First-principles data

The (100) surface of VCoAg [Imm2] (7.4 Å film) was studied in LDA (remark: doubtful), where its WF equals 4.47 eV. Within PBEsol, the (001) surface plane of TiO$_2$ [Pnma, No. 62] (film 9.0 angstroms in thickness) is found to have a surface energy of 0.78 J/m^2. Experimentally, TiO2 (rutile, P42/mnm) has a mean surface energy of 2.2 J/m² (calorimetry). Mo$_2$W$_2$SeTe$_7$ [Pm, No. 6] was studied in r²SCAN+rVV10, where its electronic density of states near the Fermi level (within about 0.4 eV) equals 0.276 states/eV per atom. Cr$_3$Ag$_2$Se$_5$STe [P31m, No. 157] was studied in PBEsol (remark: doubtful: the cell and its end members may not have kept one structure), where its Ag$_2$Cr$_3$S$_6$Te–Ag$_2$Cr$_3$Se$_6$Te mixing energy (P$\bar{6}$2m endmembers as reference) equals -1.135 meV per atom.